We ran DFT-PBEsol on a neutral missing tantalum atom (VTa) in trigonal Ta$_6$CN$_2$ [#149] (simulation box of 27 atoms) and found that its mean outward shift of the defect site's first shell of neighbours is 0.012 Å and its largest shift of a host atom is 0.153 Å.
When a neutral missing tellurium atom (VTe) in rhombohedral SbInSe$_2$Te [#160] (simulation box of 35 atoms) is calculated with PBE+D3(BJ), the mean outward shift of the defect site's first shell of neighbours is 0.279 Å and the largest shift of a host atom is 0.286 Å.